Simulation summary

With DFT (r2SCAN), we obtain for HfGeS (1 0 0) (space group P4/nmm) (3.6 Å film) (remark: doubtful: it includes the strain energy of another functional's geometry) a surface energy of 0.8 J/m². Measurements on SrCu2O2 (I41/amd) find a band gap of 3.2 eV (p-type). Calculations on a S dopant on an O site (SO) in SrCu$_2$O$_2$ (space group I4$_1$/amd) (1 in 20) with hybrid DFT (HSE06) yield a computed widest gap near the Fermi level of 3.141 eV and a computed gap between filled and empty levels of 3.141 eV. With PET-MAD-S 1.6 (machine-learned potential), we obtain for Au$_8$CuIn$_2$ (space group Immm) an energy of formation of -0.1 eV per atom. With AM05, we obtain for a neutral missing Al atom (VAl) (18-fold site) in ZrCrAlC (space group P$\bar{6}$m2) (32-atom cell, from the pure elements) (remark: doubtful: it includes the strain energy of another functional's geometry) a defect formation energy of 2.6 eV. Calculations on Sc substituting for Ti in Ca4TiN4 (space group P-1) (1 in 4) with DFT (PBEsol) (remark: doubtful: the moment doesn't fit the electron count, so bands are partly filled on this k-mesh) yield a computed widest gap near the Fermi level of 1.465 eV and a computed gap between filled and empty levels of 0.000 eV. With DFT (PBEsol), we obtain for a (11$\bar{2}$0) surface slab of BeZnS$_2$ (about 7 Å thick ({110} on the underlying cubic axes), with Se for the outermost S) a computed smallest direct gap of 3.203 eV. With PBEsol+D3(BJ), we obtain for UIrSi$_3$ (1 0 0) (space group I4mm) (8.2 Å film) (remark: doubtful: it includes the strain energy of another functional's geometry) a surface energy of 2.3 J/m². With r2SCAN+rVV10, we obtain for a neutral P-on-Si antisite in CdSiP2 (space group I-42d) (40-atom cell) a net spin moment of the cell of 0.926 μB and a largest spin moment on one atom of 0.108 μB. Calculations on a neutral Sb-on-Hf antisite defect (SbHf) in HfSb$_2$ (space group P4/nmm) (24-atom cell, Sb-rich) with r2SCAN+D3(BJ) yield a defect formation energy of 1.3 eV. Calculations on IrRhIn$_2$ (1 1 0) (space group Fm$\bar{3}$m) (9.1 Å film) with hybrid DFT (HSE06) yield a work function of 4.8 eV. Calculations on the (11-20) surface of Ge9C (space group R3m) (3.9 Å film) with DFT (r2SCAN) yield an electron affinity of 4.4 eV. Calculations on Ga$_5$N$_2$As$_2$Sb (space group R3m) with MACE-MPA-0 (machine-learned potential) (remark: without LO-TO splitting) yield a top optical phonon of 548 cm⁻¹. With hybrid DFT (HSE06), we obtain for V$_3$W$_5$ (1 1 0) (space group P4/mmm) (4.4 Å film) a density of states within about 0.2 eV of the Fermi level of 0.990 states/eV per atom. Calculations on LaNiAgSi$_2$ (1 0 0) (space group P4/nmm) (8.3 Å film) with DFT (LDA) yield a density of states within about 0.2 eV of the Fermi level of 0.654 states/eV per atom. Calculations on SrCu3Si2 (space group P63/mmc) with DFT (PBEsol) yield a bulk modulus of 90 GPa. With r2SCAN+SOC, we obtain for a Zn dopant on a Mg site (ZnMg) in MgYIn (space group P$\bar{6}$2m) (16.7% Zn) a density of states within about 0.4 eV of the Fermi level of 0.259 states/eV per atom. With DFT (r2SCAN), we obtain for SrNi$_2$Al$_9$ (space group P6/mmm) a density of states within about 0.4 eV of the Fermi level of 0.304 states/eV per atom. With DFT (PBEsol), we obtain for an As dopant on a Sb site (AsSb) in CaPtSb (space group Pnma) (12.5% As) a density of states within about 0.4 eV of the Fermi level of 0.386 states/eV per atom. Calculations on AgCuAl$_3$ (space group I4mm) with hybrid DFT (HSE06) yield a density of states within about 0.2 eV of the Fermi level of 0.329 states/eV per atom. Calculations on Sc$_4$Cu$_4$PO$_7$ (space group Cm) (close pair) with hybrid DFT (HSE06) (remark: doubtful: the moment doesn't fit the electron count, so bands are partly filled on this k-mesh) yield a computed widest gap near the Fermi level of 1.523 eV, a computed gap between filled and empty levels of 0.000 eV, a net spin moment of the cell of 0.519 μB and a largest spin moment on one atom of 0.236 μB. With r2SCAN+SOC, we obtain for a neutral missing Ga atom (VGa) (5-fold site) in Sr$_3$Pt$_4$Ga$_7$ (space group P$\bar{1}$) (28-atom cell, from the pure elements) (remark: doubtful: it includes the strain energy of another functional's geometry) a defect formation energy of 1.3 eV. Calculations on a neutral P-on-Se antisite (site 2 of 2) in Y6GeP2Se3 (space group P-1) (36-atom cell, from the pure elements) with DFT (LDA) (remark: doubtful: it includes the strain energy of another functional's geometry) yield a defect formation energy of 0.7 eV. With PET-OMat-S (machine-learned potential), we obtain for InSnBi (space group I4mm) a shear modulus (Hill average) of 5.75 GPa, a Young's modulus (Hill average) of 16.50 GPa, an elastic constant C11 of 45.87 GPa, an elastic constant C12 of 40.17 GPa, an elastic constant C13 of 39.22 GPa and an elastic constant C33 of 57.42 GPa. Calculations on NaCuZr$_2$F$_{11}$ (space group P$\bar{1}$) with AK13 yield a largest spin moment on one atom of 0.797 μB.